Simulation summary

* monoclinic ZrO2 (P21/c), on a (101) polar-phase template at -3% epitaxial strain, each phase in its own minimum-energy orientation: DFT (r2SCAN) (remark: not checked against measurements; the monoclinic phase is strongly distorted) mean strain-clamped static permittivity, electronic plus ionic 25.4, static permittivity normal to the film (at fixed strain, with its long axis at about 45° to the film's normal, its twofold axis in the film's plane and the normal within its acute angle) 22.1, ⟨ε∞⟩ 4.85, lowest principal static dielectric constant at constant strain 17.6, middle eigenvalue of the static dielectric tensor at fixed strain 22.8, highest principal static relative permittivity at constant strain 35.6
* polar orthorhombic (Pca21) HfO2 with Sc on 3.12% of the cation sites and F on 1.56% of the anion sites, unstressed, disorder represented by a single Hf31ScO63F quasirandom cell: hybrid DFT (HSE06) mean strain-clamped static permittivity, electronic plus ionic 20.5, clamped static relative permittivity along a (long axis) 18.2, ε22(0), electronic plus ionic, at fixed strain 22.1, static dielectric constant along the polar c axis at fixed strain 21.3
* polar orthorhombic ZrO2 with Ge substituting for 6.25% of the cations, (111) thin film under -2% biaxial strain, one quasirandom Zr30Ge2O64 supercell: DFT (PBEsol) (remark: not checked against measurements) mean strain-clamped static permittivity, electronic plus ionic 28.8, out-of-plane static relative permittivity of the film, strain-clamped 32.2, ⟨ε∞⟩ 5.45, clamped static relative permittivity along a (long axis) 21.1, ε22(0), electronic plus ionic, at fixed strain 29.0, static dielectric constant along the polar c axis at fixed strain 36.4
* Ca-doped monoclinic HfO2 (P21/c) with Ca on 3.12% of cation sites and charge-compensating vacancies on 1.56% of O sites, epitaxially strained to the (001) plane of the polar phase at -1% biaxial strain, in its own lowest-energy orientation, single Hf31CaO63 SQS: DFT (LDA) (remark: not checked against measurements) mean strain-clamped static permittivity, electronic plus ionic 16.8, static permittivity normal to the film at fixed strain, with its long axis along the film's normal and its twofold axis in the film's plane 14.3, ⟨ε∞⟩ 4.95, lowest principal static dielectric constant at constant strain 14.0, middle eigenvalue of the static dielectric tensor at fixed strain 17.8, highest principal static relative permittivity at constant strain 18.5
* polar o-ZrO2 with 6.25% of the cations replaced by Y and 1.56% of the O sites left vacant as compensation, (001) thin film under -2% biaxial strain, one quasirandom Zr30Y2O63 supercell: r²SCAN+rVV10 (remark: not checked against measurements) mean strain-clamped static permittivity, electronic plus ionic 23.9, out-of-plane static relative permittivity of the film, strain-clamped 28.0, ⟨ε∞⟩ 4.98, clamped static relative permittivity along a (long axis) 19.9, ε22(0), electronic plus ionic, at fixed strain 23.9, static dielectric constant along the polar c axis at fixed strain 28.0
* t-phase Hf0.5Zr0.5O2 (P42/nmc) with 3.12% Sr (cation-site basis) and 1.56% compensating O vacancies (O-site basis), epitaxially strained to the (111) plane of the polar phase at +1% biaxial strain, in its own lowest-energy orientation, single Zr16Hf15SrO63 SQS: DFT (LDA) (remark: the same calculation in r2SCAN+rVV10 missed its lab check; the tetragonal cell is distorted, and is tetragonal only on average) mean strain-clamped static permittivity, electronic plus ionic 42.5, static εzz at fixed strain, z along the film normal and the fourfold axis at about 55° to z 34.1, lowest principal static dielectric constant at constant strain 21.7, middle eigenvalue of the static dielectric tensor at fixed strain 42.2, highest principal static relative permittivity at constant strain 63.5
* monoclinic (P21/c) Hf0.5Zr0.5O2 with Sc on 6.25% of the cation sites and compensating vacancies on 1.56% of the O sites, clamped to the polar phase's (001) plane at -3% biaxial strain, in its own lowest orientation, one quasi-random Hf15Zr15Sc2O63 cell: DFT (PBEsol) (remark: not checked against measurements) mean strain-clamped static permittivity, electronic plus ionic 18.0, static permittivity normal to the film at fixed strain, with its long axis along the film's normal and its twofold axis in the film's plane 15.7, ⟨ε∞⟩ 5.14, lowest principal static dielectric constant at constant strain 15.4, middle eigenvalue of the static dielectric tensor at fixed strain 18.8, highest principal static relative permittivity at constant strain 19.7
* t-Hf0.5Zr0.5O2 (P42/nmc), epitaxially strained to the (111) plane of the polar phase at -3% biaxial strain, in its own lowest-energy orientation, single Hf16Zr16O64 SQS: r²SCAN+rVV10 (remark: this method missed its lab check; the tetragonal cell is distorted, and is tetragonal only on average) mean strain-clamped static permittivity, electronic plus ionic 21.3, static εzz at fixed strain, z along the film normal and the fourfold axis at about 55° to z 13.4, lowest principal static dielectric constant at constant strain 13.0, middle eigenvalue of the static dielectric tensor at fixed strain 17.2, highest principal static relative permittivity at constant strain 33.8
* polar o-Hf0.5Zr0.5O2 with 6.25% of the cations replaced by Al and 1.56% of the O sites left vacant as compensation, (111) thin film under -1% biaxial strain, one quasirandom Hf15Zr15Al2O63 supercell: DFT (r2SCAN) (remark: not checked against measurements) mean strain-clamped static permittivity, electronic plus ionic 26.5, out-of-plane static relative permittivity of the film, strain-clamped 27.3, ⟨ε∞⟩ 4.76, clamped static relative permittivity along a (long axis) 19.9, ε22(0), electronic plus ionic, at fixed strain 26.1, static dielectric constant along the polar c axis at fixed strain 33.5
* tetragonal (P42/nmc) HfO2 with N on 3.12% of the anion sites and compensating vacancies on 1.56% of the O sites, stress-free, Hf32O61N2 cell: DFT (PBEsol) (remark: the same calculation in r2SCAN+rVV10 missed its lab check; the tetragonal cell is distorted, and is tetragonal only on average; linear only in small fields; the atoms moved further after the cell was relaxed, which leaves some stress) mean strain-clamped static permittivity, electronic plus ionic 46.2, lowest principal static dielectric constant at constant strain 20.3, middle eigenvalue of the static dielectric tensor at fixed strain 42.5, highest principal static relative permittivity at constant strain 75.9
* polar orthorhombic (Pca21) HfO2, (101) film at 0% biaxial strain: r²SCAN+rVV10 (remark: not checked against measurements) mean strain-clamped static permittivity, electronic plus ionic 20.9, out-of-plane static relative permittivity of the film, strain-clamped 20.0, ⟨ε∞⟩ 4.73, clamped static relative permittivity along a (long axis) 18.7, ε22(0), electronic plus ionic, at fixed strain 22.8, static dielectric constant along the polar c axis at fixed strain 21.3
* La-doped monoclinic ZrO2 (P21/c) with La on 6.25% of cation sites and charge-compensating vacancies on 1.56% of O sites, epitaxially strained to the (111) plane of the polar phase at +3% biaxial strain, in its own lowest-energy orientation, single Zr30La2O63 SQS: r²SCAN+rVV10 (remark: not checked against measurements) mean strain-clamped static permittivity, electronic plus ionic 22.3, zero-frequency out-of-plane permittivity, strain-clamped, with long axis roughly 55° and twofold axis roughly 55° from the film normal and the normal in the obtuse monoclinic angle 22.2, ⟨ε∞⟩ 4.97, lowest principal static dielectric constant at constant strain 18.8, middle eigenvalue of the static dielectric tensor at fixed strain 22.8, highest principal static relative permittivity at constant strain 25.2
* t-phase HfO2 (P42/nmc) with 6.25% Y (cation-site basis) and 1.56% compensating O vacancies (O-site basis), epitaxially strained to the (111) plane of the polar phase at -1% biaxial strain, in its own lowest-energy orientation, single Hf30Y2O63 SQS: DFT (PBEsol) (remark: the same calculation in r2SCAN+rVV10 missed its lab check; the tetragonal cell is distorted, and is tetragonal only on average) mean strain-clamped static permittivity, electronic plus ionic 30.8, static εzz at fixed strain, z along the film normal and the fourfold axis at about 55° to z 30.4, lowest principal static dielectric constant at constant strain 21.7, middle eigenvalue of the static dielectric tensor at fixed strain 32.7, highest principal static relative permittivity at constant strain 38.1
* HfO2 in the tetragonal P42/nmc phase with 3.12% scandium and 3.12% niobium substitution on the cation sublattice, unstressed, disorder represented by a single Hf30ScNbO64 quasirandom cell: DFT (LDA) (remark: the same calculation in r2SCAN+rVV10 missed its lab check; functionals disagree widely) mean strain-clamped static permittivity, electronic plus ionic 58.0, lowest principal static dielectric constant at constant strain 18.6, middle eigenvalue of the static dielectric tensor at fixed strain 76.7, highest principal static relative permittivity at constant strain 78.7
* RP-phase Sr4Ti3O10 with 1 Sn_Ti per 2 f.u., stress-free, space group C2/m, the ideal Ruddlesden-Popper cell's axes a ≤ b, single domain at 0 K and fixed strain: r²SCAN+rVV10 with PBEsol's Born charges and ε∞ (remark: this method missed its lab check) average static dielectric constant 91.6, zero-frequency relative permittivity along a 118, b-axis static k value 118, εc(0) 39.3
* monoclinic (P21/c) HfO2:Ce, 6.25% cation substitution, dopants in successive adjacent cation planes perpendicular to the polar phase's c direction, Hf30Ce2O64 supercell, zero stress: DFT (r2SCAN) mean strain-clamped static permittivity, electronic plus ionic 18.6, lowest principal static dielectric constant at constant strain 15.5, middle eigenvalue of the static dielectric tensor at fixed strain 19.2, highest principal static relative permittivity at constant strain 21.0
* polar orthorhombic (Pca21) Hf0.5Zr0.5O2 with Sc on 12.5% of the cation sites and Nb on 12.5% of the cation sites, stress-free, one quasi-random Hf12Zr12Sc4Nb4O64 cell: r²SCAN+rVV10 mean strain-clamped static permittivity, electronic plus ionic 24.7, clamped static relative permittivity along a (long axis) 21.7, ε22(0), electronic plus ionic, at fixed strain 26.6, static dielectric constant along the polar c axis at fixed strain 25.8
* ZrO2 in the tetragonal P42/nmc phase with 6.25% calcium and 6.25% tungsten substitution on the cation sublattice, unstressed, disorder represented by a single Zr28Ca2W2O64 quasirandom cell: hybrid DFT (HSE06) (remark: the same calculation in r2SCAN+rVV10 missed its lab check; the tetragonal cell is distorted, and is tetragonal only on average) mean strain-clamped static permittivity, electronic plus ionic 44.0, lowest principal static dielectric constant at constant strain 21.5, middle eigenvalue of the static dielectric tensor at fixed strain 47.2, highest principal static relative permittivity at constant strain 63.2
* rutile-type TiO2 with 2 substitutional Y on the Ti sublattice and 1 vacancy on the O sublattice per 24-formula-unit cell, lowest-energy configuration found, relaxed to zero stress, space group P1, ideal rutile axes with a ≤ b, single domain at 0 K and constant strain: DFT (PBEsol) (remark: the same calculation in r2SCAN+rVV10 missed its lab check; the rutile cell can't hold a distortion that may lower it; a very soft mode makes the permittivity uncertain along one axis; the cell is polar, so this may be a frozen ferroelectric's response; undoped rutile TiO2 comes out much too soft) average static dielectric constant 178, zero-frequency relative permittivity along a 70.7, b-axis static k value 75.2, εc(0) 388
* polar orthorhombic (Pca21) HfO2 with Gd on 3.12% of the cation sites and Nb on 3.12% of the cation sites, unstressed, disorder represented by a single Hf30GdNbO64 quasirandom cell: DFT (LDA) mean strain-clamped static permittivity, electronic plus ionic 21.7, clamped static relative permittivity along a (long axis) 19.5, ε22(0), electronic plus ionic, at fixed strain 24.1, static dielectric constant along the polar c axis at fixed strain 21.5
* monoclinic (P21/c) HfO2 with Mg on 3.12% of the cation sites and compensating vacancies on 1.56% of the O sites, stress-free, one quasi-random Hf31MgO63 cell: DFT (r2SCAN) mean strain-clamped static permittivity, electronic plus ionic 17.3, lowest principal static dielectric constant at constant strain 14.5, middle eigenvalue of the static dielectric tensor at fixed strain 18.1, highest principal static relative permittivity at constant strain 19.5
* polar orthorhombic ZrO2 with C substituting for 3.12% of the cations, unstressed, disorder represented by a single Zr31CO64 quasirandom cell: DFT (LDA) mean strain-clamped static permittivity, electronic plus ionic 23.8, clamped static relative permittivity along a (long axis) 20.8, ε22(0), electronic plus ionic, at fixed strain 24.9, static dielectric constant along the polar c axis at fixed strain 25.6
* monoclinic (P21/c) ZrO2 with Ge on 3.12% of the cation sites and uncompensated vacancies on 3.12% of the O sites, stress-free, one quasi-random Zr31GeO62 cell: r²SCAN+rVV10 (remark: not checked against measurements) mean strain-clamped static permittivity, electronic plus ionic 19.6, ⟨ε∞⟩ 5.11, lowest principal static dielectric constant at constant strain 16.4, middle eigenvalue of the static dielectric tensor at fixed strain 20.3, highest principal static relative permittivity at constant strain 22.2
* monoclinic (P21/c) Hf0.25Zr0.75O2 with uncompensated vacancies on 6.25% of the O sites, stress-free, one quasi-random Zr24Hf8O60 cell: DFT (PBEsol) (remark: not checked against measurements) mean strain-clamped static permittivity, electronic plus ionic 21.3, ⟨ε∞⟩ 6.72, lowest principal static dielectric constant at constant strain 17.2, middle eigenvalue of the static dielectric tensor at fixed strain 22.1, highest principal static relative permittivity at constant strain 24.6
* t-phase HfO2 (P42/nmc) with 6.25% Al (cation-site basis) and 1.56% compensating O vacancies (O-site basis), epitaxially strained to the (001) plane of the polar phase at -2% biaxial strain, in its own lowest-energy orientation, single Hf30Al2O63 SQS: r²SCAN+rVV10 (remark: this method missed its lab check; the tetragonal cell is distorted, and is tetragonal only on average) mean strain-clamped static permittivity, electronic plus ionic 25.6, static dielectric constant ε33 along the film normal (fixed strain, 4-fold axis along the normal) 19.9, lowest principal static dielectric constant at constant strain 19.4, middle eigenvalue of the static dielectric tensor at fixed strain 27.3, highest principal static relative permittivity at constant strain 30.0
* tetragonal (P42/nmc) ZrO2 with N on 3.12% of the anion sites and H on 3.12% of the anion sites, Zr32O60N2H2 supercell, zero stress: hybrid DFT (HSE06) (remark: the same calculation in r2SCAN+rVV10 missed its lab check) mean strain-clamped static permittivity, electronic plus ionic 47.4, lowest principal static dielectric constant at constant strain 19.7, middle eigenvalue of the static dielectric tensor at fixed strain 60.7, highest principal static relative permittivity at constant strain 61.9
* anatase TiO2 with 2 Bi for Ti and 1 O vacancy in 12 formula units, lowest arrangement found, stress-free, space group P1, the ideal anatase cell's axes a ≤ b, single domain at 0 K and fixed strain: DFT (LDA) (remark: the same calculation in r2SCAN+rVV10 missed its lab check; the anatase cell is partly reconstructed) average static dielectric constant 27.2, zero-frequency relative permittivity along a 27.5, b-axis static k value 29.6, εc(0) 24.6
* tetragonal (P42/nmc) Hf0.5Zr0.5O2 doped with 12.5 at.% Ce (cation basis), epitaxially strained to the (111) plane of the polar phase at -2% biaxial strain, in its own lowest-energy orientation, single Hf14Zr14Ce4O64 SQS: DFT (r2SCAN) (remark: the same calculation in r2SCAN+rVV10 missed its lab check; the tetragonal cell is distorted, and is tetragonal only on average) mean strain-clamped static permittivity, electronic plus ionic 32.4, static εzz at fixed strain, z along the film normal and the fourfold axis at about 55° to z 32.1, lowest principal static dielectric constant at constant strain 19.1, middle eigenvalue of the static dielectric tensor at fixed strain 36.8, highest principal static relative permittivity at constant strain 41.3
* monoclinic P21/c HfO2 doped with 6.25% C on the cation sites, unstressed, disorder represented by a single Hf30C2O64 quasirandom cell: DFT (PBEsol) mean strain-clamped static permittivity, electronic plus ionic 17.1, lowest principal static dielectric constant at constant strain 15.0, middle eigenvalue of the static dielectric tensor at fixed strain 17.8, highest principal static relative permittivity at constant strain 18.5
* polar orthorhombic (Pca21) ZrO2 with Ga on 6.25% of the cation sites and F on 3.12% of the anion sites, unstressed, disorder represented by a single Zr30Ga2O62F2 quasirandom cell: r²SCAN+rVV10 mean strain-clamped static permittivity, electronic plus ionic 25.0, clamped static relative permittivity along a (long axis) 21.1, ε22(0), electronic plus ionic, at fixed strain 26.3, static dielectric constant along the polar c axis at fixed strain 27.7
* tetragonal (P42/nmc) ZrO2 with Be on 6.25% of the cation sites and compensating vacancies on 3.12% of the O sites, stress-free, one quasi-random Zr30Be2O62 cell: DFT (r2SCAN) (remark: the same calculation in r2SCAN+rVV10 missed its lab check) mean strain-clamped static permittivity, electronic plus ionic 41.7, lowest principal static dielectric constant at constant strain 19.8, middle eigenvalue of the static dielectric tensor at fixed strain 44.9, highest principal static relative permittivity at constant strain 60.3
* perovskite compound SrSnO3, monodomain I4/mcm phase under -3% (001) epitaxial strain, pseudocubic axes chosen so that a ≤ b, 0 K, lattice vectors fixed: DFT (PBEsol) (remark: not checked against measurements; its symmetry isn't settled) average static dielectric constant 17.3, total (electronic + ionic) out-of-plane dielectric constant 17.8, zero-frequency relative permittivity along a 17.1, b-axis static k value 17.1, εc(0) 17.8